## magnesium boronitride (P63/m), (0001) face, 8.9 Å slab
sX-LDA results
calculated direct band gap: 2.774 eV